First-principles data

CaTlSbBr2Cl4 (space group C2) by MVS (remark: doubtful) → electron effective mass m* 1.21 m₀
Al3PAsSb (space group Cm) by TASK → electron effective mass m* 0.32 m₀
InMg2NaS4 (space group I-42m, No. 121) by GGA-PBEsol → electron effective mass m* 0.27 m₀
Cs5AuO2S (space group P4/mmm) by GGA-PBEsol → electron effective mass m* 0.95 m₀
Mg2Na2AsSb (space group P4mm, No. 99) by optPBE-vdW → electron effective mass m* 0.14 m₀
Be2Na2SbAs (space group P-6m2, No. 187), 1 + 1 superlattice by r2SCAN meta-GGA → electron effective mass m* 0.50 m₀
CdPbSnO2Cl2 (space group Cm, No. 8) by DFT-LDA → electron effective mass m* 0.48 m₀
K2TeBr4I2 (space group I4/m) by r2SCAN meta-GGA → electron effective mass m* 0.63 m₀
Ca4KSb3 (space group P4/mmm, No. 123) by HSE06 hybrid DFT → electron effective mass m* 0.46 m₀
V2Sr2O7 (space group C2/m, No. 12) by r2SCAN-L (remark: doubtful) → electron effective mass m* 2.41 m₀
ZnSnS2 (space group C2, No. 5) by r2SCAN meta-GGA → electron effective mass m* 0.53 m₀
AlGeTe3 (space group P-31m, No. 162) by DFT-LDA → electron effective mass m* 0.36 m₀
AlGa5Sb5As (space group P3m1, No. 156) by r2SCAN meta-GGA (remark: doubtful: the gap is so narrow that the bands may be inverted) → electron effective mass m* 0.09 m₀
Zn6SeTe5 (space group R3, No. 146) by HSE06 hybrid DFT → electron effective mass m* 0.14 m₀
AuRb4I3 (space group Cmmm, No. 65) by r2SCAN meta-GGA → electron effective mass m* 0.79 m₀
Y4GeO8 (space group C2/m, No. 12) by r2SCAN meta-GGA → electron effective mass m* 0.60 m₀